DFT results

crystal  symmetry  system  theory  remark  result
Fe4Co6MnNi5  Fmmm  -  PBEsol  -  DOS within ~0.4 eV of EF 1.038 states/eV per atom; near-EF spin polarization -36.70 %; maximum local spin moment 2.714 μB
ordered W₀.₅Mo₀.₅  #123  neutral Vac_Mo, +0.75% biaxial strain in the (001) plane, 32-atom supercell  LDA  -  DOS within ~0.4 eV of EF 0.543 states/eV per atom
Mo3Re  P4/mmm  -  r2SCAN  -  DOS within ~0.4 eV of EF 0.764 states/eV per atom
Ti₆GaAl₅ intermetallic  #12  neutral Vac_Al (site 1 of 3), supercell of 36 atoms  r2SCAN  -  DOS within ~0.4 eV of EF 0.795 states/eV per atom
purple plague (AuAl₂)  -  Cu_Au, 1 in every 16 substituted  PBEsol  doubtful  DOS within ~0.4 eV of EF 0.334 states/eV per atom
ZrTe₂ (zirconium telluride)  #164  Br_Te, doped with 25% bromine and biaxially strained by -0.75% in the (0001) plane  PBE+D3(BJ)  -  DOS within ~0.4 eV of EF 0.479 states/eV per atom
SnSi5Ge2C4  Pm  -  r2SCAN  -  DOS within ~0.4 eV of EF 0.180 states/eV per atom; formation energy referenced to the Pm phases of SnSi₅Ge₆ and SnSi₅C₆ 397.0 meV/atom
FePd6Au  P4/mmm  Pt substituting for Au, 1 in 4  PBE  -  DOS within ~0.4 eV of EF 1.001 states/eV per atom; near-EF spin polarization -28.53 %; net spin magnetic moment per cell 19.92 μB; maximum local spin moment 3.304 μB
ScAl₂As₃ (scandium aluminum arsenide)  #187  Pb_Al, with 12.5% lead  PBEsol  -  DOS within ~0.4 eV of EF 0.344 states/eV per atom
Ti₄NbN₅ (titanium niobium nitride)  #166  neutral Ti_Nb, supercell of 40 atoms  PBEsol  -  DOS within ~0.4 eV of EF 0.419 states/eV per atom
alpha-Ge  -  neutral Vac_Ge, supercell of 54 atoms  SCAN  doubtful  DOS within ~0.4 eV of EF 0.134 states/eV per atom
MoGeSi  #107  Nb_Mo, 1 in every 9 substituted  PBE  -  DOS within ~0.4 eV of EF 0.233 states/eV per atom
CuGaO₂ (copper gallium oxide)  -  ultrathin sheet  PBEsol  -  DOS within ~0.4 eV of EF 0.298 states/eV per atom
delta-MoN  #186  O_N (site 2 of 2), 1 in every 16 substituted  r2SCAN  -  DOS within ~0.4 eV of EF 0.349 states/eV per atom
In₂AuSb₃ (indium gold antimonide)  #8  Si_In, 1 in every 10 substituted  r2SCAN  -  DOS within ~0.4 eV of EF 0.439 states/eV per atom
Zr2W2C3  R3m  neutral C vacancy (site 1 of 3), 28-atom cell  r2SCAN  -  DOS within ~0.4 eV of EF 0.365 states/eV per atom
TiVMo2O8  P-1  -  BLYP  -  DOS within ~0.4 eV of EF 0.603 states/eV per atom; near-EF spin polarization 6.14 %; maximum local spin moment 0.876 μB
Zr₅Al₂C₃ (zirconium aluminum carbide)  #166  Sn_Al, with 16.7% tin  PBEsol  -  DOS within ~0.4 eV of EF 0.323 states/eV per atom
WTiN₂ (tungsten titanium nitride)  #164  -  PBEsol  -  DOS within ~0.4 eV of EF 0.281 states/eV per atom
Ge₇C  #215  -  LDA  -  DOS within ~0.4 eV of EF 0.082 states/eV per atom; Hill-averaged shear modulus GH 60.92 GPa; E_VRH 148.8 GPa; maximum zone-centre vibrational frequency of the computational cell 509.2 1/cm; alloy formation energy referenced to the Fd-3m phases of carbon and germanium 313.7 meV/atom; ν_VRH 0.221
C14 ZrAl2  P63/mmc  Cd substituting for Al (site 1 of 2), 1 in 24  LDA  -  DOS within ~0.4 eV of EF 0.412 states/eV per atom
ordered Si₂.₅Ge₀.₅C₂  #8  As_C (site 3 of 4), 1 in every 12 substituted  SCAN  -  DOS within ~0.4 eV of EF 0.123 states/eV per atom
Pb₂NbTiO₆ (lead niobium titanium oxide)  #123  Bi_Ti, 1 in every 4 substituted  PBEsol  -  DOS within ~0.4 eV of EF 0.221 states/eV per atom
TaWO₄ (tantalum tungsten oxide)  #65  neutral Vac_O (next to 1 Ta and 2 W), supercell of 24 atoms  LAK  -  DOS within ~0.4 eV of EF 0.246 states/eV per atom